Simulation summary

RPBE//r²SCAN+rVV10 gives the reaction NH3(g) + Cl* → NH2* + HCl(g) (exchange with a surface group; the molecule's H atom bonds to the surface group's Cl atom, and the rest of the molecule stays on the surface) at a surface Ga atom on (112̄0) surface of GaN, otherwise clean (with H bonded to a neighboring N, cell area 1.14 nm²) (remark: not checked against measurements; no saddle was found; the barrier may be largely the molecule's release from another site) a barrier height ΔE‡ referenced to the adsorbed reactant state of 2.15 eV. rev-vdW-DF2 predicts that CH₃CH₂O adsorbate on Ir(111) predosed with 1.9 hfac per square nanometre (1.61 nm² cell, hfac: hexafluoroacetylacetonate) (remark: this method missed its lab check on clean surfaces; the clean surface's cell may differ in width) has a change in adsorption energy relative to the clean surface (positive = weaker binding) of 0.08 eV.